First-principles data

Crystal	Space group	System	Theory	Total magnetization of the cell [μB]	Largest local magnetic moment (spin contribution) [μB]
delafossite ScCuO2	R-3m, #166	neutral Cu vacancy (V(Cu)), periodic cell with 28 atoms	PBEsol+U	1	0.150